Simulation summary

Task: estimate the transition-state theory on rev-vdW-DF2//r2SCAN+rVV10 result for the reaction O-H* + Hf(NMe2)4 → O-Hf(NMe2)3* + HNMe2 (Hf(NMe2)4 = tetrakis(dimethylamido)hafnium) at a full inhibitor layer of 3-hexyne (bound by hexyne + H* → C6H11*; 2.5 per nm²) on amorphous HfO$_{2}$ with 6.7 OH/nm² (surface cell area 1.19 nm², p = 10 Pa) (remark: not checked against measurements; a surface atom is drawn up, over an unknown barrier; an unconfirmed saddle; one patch of a glass that a learned potential made; the top may be a constrained point on the way into the layer; with estimated vibrations).
Answer: log10 of the net turnover frequency in s⁻¹ at 150 °C, neglecting competing reactions -17.8, log10 of the net turnover frequency in s⁻¹ at 250 °C, neglecting competing reactions -15.4 and log10 of the net turnover frequency in s⁻¹ at 350 °C, neglecting competing reactions -13.8

Q: What does transition-state theory on ωB97M-V//r2SCAN+rVV10 give for the reaction B2H6 → B2H5* + H* on Si0.5Ge0.5(100)-(2×1), with one Cl on each dimer atom (1.22 nm² cell, gas at 10 Pa) (remark: r2SCAN+rVV10 missed its lab check on sticking probabilities; a lower path may exist; one random arrangement of the alloy; the product can fall back, so it assumes a further step that takes 1 s; with estimated vibrations)?
A: The log10 of the net turnover frequency in s⁻¹ at 150 °C, neglecting competing reactions is -22.1, the log10 of the net turnover frequency in s⁻¹ at 250 °C, neglecting competing reactions is -17.8, the log10 of the net turnover frequency in s⁻¹ at 350 °C, neglecting competing reactions is -16.5 and the log10 of the net turnover frequency in s⁻¹ at 450 °C, neglecting competing reactions is -15.8.

Task: estimate the transition-state theory on optB88-vdW//r2SCAN+rVV10 result for the reaction O-[C2H6ClSi]* + MoCl5 → O-MoCl4* + [C2H6ClSi]Cl at a full inhibitor layer of dichlorodimethylsilane (bound by SiMe2Cl2 + H* → SiC2H6Cl* + HCl; 3.6 per nm²) on amorphous Al$_{2}$O$_{3}$ with 7.2 OH/nm² (surface cell area 1.11 nm², p = 10 Pa) (remark: not checked against measurements; from a constrained structure, not a true saddle; one patch of a glass that a learned potential made; the final products' energy is unknown; the slab has a lower form; with estimated vibrations).
Answer: log10 of the net turnover frequency in s⁻¹ at 250 °C, neglecting competing reactions -29.3, log10 of the net turnover frequency in s⁻¹ at 400 °C, neglecting competing reactions -23.3 and log10 of the net turnover frequency in s⁻¹ at 550 °C, neglecting competing reactions -19.5

Q: What does transition-state theory on ωB97M-V//r2SCAN+rVV10 give for the reaction [C4H12NSi]* + Mo(CO)6 → [C4H12NSi]Mo(CO)5* + CO at a full inhibitor layer of bis(dimethylamino)dimethylsilane (bound by SiMe2(NMe2)2 + H* → SiC4H12N* + C2H7N; 2.1 per nm²) on amorphous SiO$_{2}$ with 4.1 OH/nm² (surface cell area 1.45 nm², p = 10 Pa) (remark: not checked against measurements; one patch of a glass that a learned potential made; the slab has a lower form; with estimated vibrations)?
A: The log10 of the net turnover frequency in s⁻¹ at 150 °C, neglecting competing reactions is -13.7, the log10 of the net turnover frequency in s⁻¹ at 250 °C, neglecting competing reactions is -11.1 and the log10 of the net turnover frequency in s⁻¹ at 350 °C, neglecting competing reactions is -9.3.